{"formula": "Ni2Mn3F10 (nickel manganese fluoride)", "sg": "No. 12", "case": "transition: Curie", "xc": "r2SCAN+U fit to orders, Monte Carlo", "Curie temperature from exchange parameters fitted to energies of magnetic configurations [K]": 66}
{"formula": "Rh4Pt2Al7", "sg": "R-3m", "xc": "r²SCAN", "calculated density [g/cc]": 8.89, "ΔE vs. competing phases [meV per atom]": 6, "cohesive energy of the solid [eV atom⁻¹]": 5.62, "DOS at the Fermi level [per eV per atom]": 0.26}
{"formula": "Sr2Zn2HfN4", "sg": "R-3m", "xc": "r²SCAN", "atomic volume [Å³/atom]": 13.7}
{"formula": "SnGeS2", "sg": "No. 14", "xc": "r2SCAN+rVV10", "atomic volume [Å³/atom]": 22.9}
{"formula": "CdClF", "sg": "P213", "xc": "r²SCAN", "calculated density [g/cc]": 5.17, "ΔE vs. competing phases [meV per atom]": 24, "cohesive energy of the solid [eV atom⁻¹]": 2.99}
{"formula": "ThP2O7", "sg": "R-3m", "xc": "r²SCAN", "calculated density [g/cc]": 3.50, "ΔE vs. competing phases [meV per atom]": 25, "cohesive energy of the solid [eV atom⁻¹]": 6.20, "observed": "ThP2O7 (α, cubic, Pa-3): density 4.06 g/cm³ (powder)"}
{"formula": "MgBeH4 (magnesium beryllium hydride)", "sg": "No. 82", "xc": "HSE06", "atomic volume [Å³/atom]": 11.3}
{"formula": "TlAlTe2 (thallium aluminum telluride)", "sg": "No. 14", "xc": "r2SCAN+rVV10", "calculated density [g/cc]": 6.24, "ΔE vs. competing phases [meV per atom]": 40, "cohesive energy of the solid [eV atom⁻¹]": 3.29}